Computed values

formula	theory	remark	result
rhombohedral B13C2(01-12)/cubic ZnS(110)	r2SCAN+rVV10	this method failed a lab check: work of separation	W_sep 1.93 J/m2
cubic GeTe(100)/hexagonal InGaO3(11-20)	r2SCAN+rVV10	-	W_sep 1.05 J/m2; minimum interfacial distance 1.97 angstrom; interface dipole barrier 0.37 eV
Cu3Au(111)/wolframite-structured MgWO4(010) stack	r2SCAN+rVV10	this method failed a lab check: a work of adhesion's change between two substrates	W_sep 0.65 J/m2; metal–substrate work of adhesion Wa (not exceeding 2σ_metal) 0.65 J/m2; equilibrium wetting angle θeq 127 degrees
orthorhombic BaZnOS(010)/orthorhombic ZnSb(001)	r2SCAN+rVV10	-	W_sep 0.83 J/m2; minimum interfacial distance 2.43 angstrom; interface dipole barrier -0.61 eV